DFT results

compound; functional; remark; activation energy Ea (reference: reactants adsorbed separately) [eV]
the reaction CH3CHO* + O* → CH2CHO* + OH* on Ru(0001); optB88-vdW//rev-vdW-DF2; the same calculation in rev-vdW-DF2 missed its lab check; 1.18